Calculated properties

Q: What does PET-OMat-S (machine-learned potential) give for Ta2W4C3N3 (Cm)?
A: The bulk modulus K is 356 GPa.